DFT results

| Compound | System | Functional | Remark | Result |
|---|---|---|---|---|
| one Pt atom on free-standing monolayer 1H-MoS2 with one S vacancy in the upper face, at 2% biaxial tension | at the transition state for passing through | r2SCAN+rVV10 | - | energy required to deform the sheet 5.39 eV |
| one Mn atom on free-standing monolayer GaS with one S vacancy in the upper face | at the transition state for passing through | r2SCAN+rVV10 | - | energy required to deform the sheet 2.61 eV |
| one Sb atom on a free-standing h-BN sheet, one layer thick, with a 21.8° grain boundary built from 5-7 dislocation cores with B-B bonds | activated state for permeation through the membrane | r2SCAN+rVV10 | - | energy required to deform the sheet 10.82 eV |
| isolated W atom on defective free-standing ML 1H-TaS₂ (one V_S, upper S sublayer) | activated state for permeation through the membrane | rev-vdW-DF2 | - | energy required to deform the sheet 3.65 eV |
| isolated Sb atom on a suspended pristine 1T-HfS₂ monolayer | activated state for permeation through the membrane | r2SCAN+rVV10 | - | energy required to deform the sheet 4.88 eV |
| Mo/InSe monolayer with one upper-face Se monovacancy (one Mo atom, no substrate) | activated state for permeation through the membrane | r2SCAN+rVV10 | the highest hop lies on one face, not in the crossing | energy required to deform the sheet 0.87 eV |
| one Bi atom on free-standing pristine monolayer 1T-PtSe2 | at the transition state for passing through | r2SCAN+rVV10 | - | energy required to deform the sheet 6.40 eV |
| one Ne atom on free-standing monolayer h-BN with a ten-atom hole (two fused rings) whose 8 rim atoms each carry one H | at the saddle point for crossing the sheet, with one of the relaxed defect's two inequivalent sides defined as upper | r2SCAN+rVV10 | - | host-sheet strain energy E_strain 0.03 eV; total magnetic moment 0.00 Bohr magnetons |
| isolated Ru atom on a suspended pristine 1T-PtSe₂ monolayer | activated state for permeation through the membrane | r2SCAN+rVV10 | - | energy required to deform the sheet 2.83 eV |
| single Mg adatom on free-standing monolayer h-BN with an H-terminated six-atom ring vacancy (6 rim atoms, one H each) | activated state for permeation through the membrane | r2SCAN+rVV10 | - | energy required to deform the sheet 1.84 eV |
| single Y atom on freestanding pristine monolayer MoS₂ in the 1H phase | activated state for permeation through the membrane | r2SCAN+rVV10 | - | energy required to deform the sheet 8.98 eV |
| one Zr atom on free-standing monolayer 1H-NbS2 with two S vacancies, one in each face and as close as they can be | at the transition state for passing through | rev-vdW-DF2 | - | energy required to deform the sheet 2.60 eV |
| single Y atom on freestanding pristine monolayer WS₂ in the 1H phase | activated state for permeation through the membrane | r2SCAN+rVV10 | - | energy required to deform the sheet 9.67 eV |
| one Li atom on free-standing monolayer 1H-WS2 with one S vacancy in the upper face | at the transition state for passing through | r2SCAN+rVV10 | the path crosses beside the opening | energy required to deform the sheet 2.72 eV |
| one Ti adatom on free-standing monolayer 1H-MoS₂ with two S vacancies, one per face at the closest possible separation, under 6% biaxial tensile strain | activated state for permeation through the membrane | r2SCAN+rVV10 | the saddle is unconfirmed | energy required to deform the sheet 1.14 eV |
| Pt/GaSe monolayer with one upper-face Se monovacancy (one Pt atom, no substrate) | activated state for permeation through the membrane | r2SCAN+rVV10 | the path crosses beside the opening | energy required to deform the sheet 1.98 eV |
| one Ti atom on free-standing monolayer 1H-MoTe2 with two Te vacancies, one in each face and as close as they can be | at the transition state for passing through | r2SCAN+rVV10 | - | energy required to deform the sheet 2.76 eV |
| isolated Pt atom on a suspended pristine 1T-PtSe₂ monolayer | activated state for permeation through the membrane | r2SCAN+rVV10 | - | energy required to deform the sheet 4.73 eV |
| one Fe atom on free-standing monolayer h-BN with a Stone-Wales defect | at the transition state for passing through | r2SCAN+rVV10 | the atom heals the defect | energy required to deform the sheet 1.25 eV |
| one He atom on free-standing graphene with a six-atom hole (one ring) | at the transition state for passing through | r2SCAN+rVV10 | - | host-sheet strain energy E_strain 0.00 eV; total magnetic moment 0.00 Bohr magnetons; size of the largest atomic moment that opposes the main one (in its PAW sphere) 0.59 μB; size of the largest atomic moment (in its PAW sphere) 0.59 μB |
| Rh/GaS monolayer with one upper-face S monovacancy (one Rh atom, no substrate) | activated state for permeation through the membrane | r2SCAN+rVV10 | - | energy required to deform the sheet 2.15 eV |
| single Na atom on free-standing ML 1T-PtSe₂ with a top-bottom Se vacancy pair at the shortest possible separation | activated state for permeation through the membrane | r2SCAN+rVV10 | - | energy required to deform the sheet 2.32 eV |
| Na/h-BN (one Na atom, pristine unsupported monolayer) | activated state for permeation through the membrane | r2SCAN+rVV10 | - | energy required to deform the sheet 10.34 eV |
| single Sr atom on freestanding pristine monolayer MoSe₂ in the 1H phase | activated state for permeation through the membrane | r2SCAN+rVV10 | - | energy required to deform the sheet 6.81 eV |
| one Pd atom on free-standing pristine monolayer 1H-MoS2, at 2% biaxial tension | at the transition state for passing through | r2SCAN+rVV10 | - | energy required to deform the sheet 6.07 eV |
| one Re atom on free-standing monolayer 1H-MoS2 with a 21.8° tilt boundary of pentagons and heptagons, with Mo-Mo bonds | at the transition state for passing through | r2SCAN+rVV10 | the saddle is unconfirmed | energy required to deform the sheet 3.13 eV |
| Sn adatom on freestanding 1T-PtSe₂ (monolayer) with an isolated Pt vacancy | activated state for permeation through the membrane | r2SCAN+rVV10 | - | energy required to deform the sheet 1.96 eV |
| isolated Fe atom on defective free-standing ML 1H-MoS₂ (one V_S, upper S sublayer) | activated state for permeation through the membrane | r2SCAN+rVV10 | - | energy required to deform the sheet 3.51 eV |
| one Sb atom on substrate-free monolayer 1H-MoSe₂ with an isolated O_Se point defect in the top Se sublayer | activated state for permeation through the membrane | r2SCAN+rVV10 | - | energy required to deform the sheet 6.35 eV |
| isolated K atom on defective free-standing ML 1H-MoS₂ (one V_S, upper S sublayer) | activated state for permeation through the membrane | r2SCAN+rVV10 | - | energy required to deform the sheet 7.02 eV |
| one Al atom on free-standing monolayer InSe with one Se vacancy in the upper face | at the transition state for passing through | r2SCAN+rVV10 | - | energy required to deform the sheet 3.24 eV |
| one Bi atom on free-standing graphene with a N-substituted C monovacancy (3 N atoms replacing the rim atoms) | activated state for permeation through the membrane | r2SCAN+rVV10 | - | energy required to deform the sheet 7.51 eV |